Calculated properties

Compound  Space group  Case  Functional  Remark  Result  experiment
Sc₂Co₂MnCuGe₄  C222  -  DFT-r2SCAN  -  lowest optical phonon at the zone centre (negative if imaginary) 78.95 cm⁻¹  -
CdZn₄S₂Se₃  R3m  -  DFT-PBEsol  -  elastic constant C13 41.79 GPa; elastic constant C33 120.7 GPa; elastic constant C44 22.61 GPa; Poisson's ratio (Hill average) 0.323; longitudinal speed of sound in a polycrystal 4.481 km/s; transverse speed of sound in a polycrystal 2.290 km/s  -
L12 CrNi₃  -  ε_[001] = -2%, uniaxial  WC  -  density of states within about 0.2 eV of the Fermi level 1.164 states/eV per atom; mean Fermi velocity 2.074 10⁵ m/s; spin polarisation near the Fermi level 77.16 %; largest spin moment on one atom 2.268 μB  -
α-elemental tin  Fd-3m  ε_[001] = +0.8%, uniaxial  LDA+SOC  -  calculated band gap 0.00 eV  unstrained Sn (α, Fd-3m): band gap 0.0 eV (0 K)
Y₂AsN  P4/mmm  -  DFT-PBEsol  -  lowest optical phonon at the zone centre (negative if imaginary) -174.9 cm⁻¹  -
Ta₂V₃Co  R-3m  -  PET-OMat-S (machine-learned potential)  -  formation energy -0.20 eV/atom  -
Co₄Ti₃Fe  Im-3m  -  DFT-r2SCAN  -  density 7.037 g/cm³; mean distance to the nearest neighbour 2.555 Å; lattice constant a 5.900 Å; mean distance from the Ti site to its 8 nearest neighbours 2.555 Å  -
InBiTa₂O₈  P-1  -  DFT-r2SCAN  doubtful: the cell and its end members may not have kept one structure  energy of mixing from BiTaO4 and InTaO4 in the P-1 structure 7.884 meV/atom  -